Calculated properties

We ran r2SCAN+rVV10 on PtBr (R-3m) and found that its V/N is 22.0 Å³/atom.
When TiCu4 intermetallic (I4/m, no. 87) is calculated with r2SCAN, the V/N is 12.3 Å³/atom.
We ran r2SCAN on YAg2Sn2 intermetallic (I4/mmm, no. 139) and found that its V/N is 23.4 Å³/atom.
We ran r2SCAN+rVV10 on RbTl2U3S8 (rubidium thallium uranium sulfide) (R3m, no. 160) and found that its V/N is 31.5 Å³/atom.